DFT results

Ca4N2Se (Cmcm) (at 15 GPa) was studied in PBEsol, where its calculated band gap equals 0.87 eV.
rhombohedral Al₂In₃P₃As₂ (R3m) (at 4 GPa) was studied in PBEsol+D3(BJ), where its calculated band gap equals 0.87 eV.
Within HSE06, orthorhombic ZnSn₂PbTe₄ (Pmm2) (at 1 GPa) is found to have a calculated band gap of 0.00 eV.
Within TASK, triclinic SnBa₄Ge₃O₁₂ (P1) (ε_biax = -2% in the (001) plane) is found to have a calculated band gap of 4.59 eV.
cubic AlIrVLi (F-43m) was studied in SCAN+rVV10 (remark: doubtful: the gap is so narrow that the bands may be crossed or inverted), where its calculated band gap equals 0.06 eV.
Y2Sn3Si2 (C2/m) was studied in HSE06, where its calculated band gap equals 0.00 eV.
Within SCAN, Na3InCl6 (R3) is found to have a calculated band gap of 4.27 eV.
Within HSE06, monoclinic InSc₆LaN₈ (C2/m) is found to have a calculated band gap of 0.65 eV.